Sc2In3YN6 [P3m1] by DFT-PBEsol → second-order elastic constant C33 346.3 GPa, second-order elastic constant C44 89.72 GPa, isotropic Poisson ratio (VRH) 0.259, speed of sound (longitudinal, polycrystalline) 6.977 km s⁻¹, aggregate shear-wave velocity VS 3.978 km s⁻¹, Debye temperature from elastic wave velocities 568.9 K
Bi4As2Se3 [P-3m1], under uniaxial strain of +1.5% in the [1-100] direction by HSE06+D3 → a 4.199 Å, c 16.66 Å, ρ_calc 8.055 g/cm3, average distance from each atom to its closest neighbor 2.874 Å, shortest Se–neighbor distance in the first coordination shell 2.832 Å, maximum first-shell bond length around selenium 3.083 Å
Sn3Si3N8 [C2], +0.5% uniaxial strain along [001] by MS2 → calculated direct gap Eg,dir 1.785 eV
Na2LiCoH6 [Fm-3m] by DFT-PBEsol → a 6.975 Å, ρ_calc 2.308 g/cm3, average distance from each atom to its closest neighbor 1.768 Å
Ca6MoWO12 [R-3], under uniaxial strain of +2% in the [11-20] direction by DFT-HSE06 → calculated band gap Eg 4.1 eV
Co4Pd3Ni [Immm] by EAM (force field) → volume 13 A^3/atom
Tl4RuO4 [C2/m] by MACE-MPA-0 (machine-learned potential) (remark: doubtful: it relaxed to a cell whose proportions differ from the given one's by over 8%) → lowest optical phonon frequency at Γ (imaginary shown as negative) -71.27 1/cm
MgZn3Te4 [P-43m] by PET-OMat-S (machine-learned potential) → arithmetic mean of the Voigt and Reuss shear moduli 18.13 GPa, Hill-averaged Young's modulus 47.28 GPa, second-order elastic constant C11 55.57 GPa, second-order elastic constant C12 32.54 GPa, second-order elastic constant C44 24.57 GPa, isotropic Poisson ratio (VRH) 0.304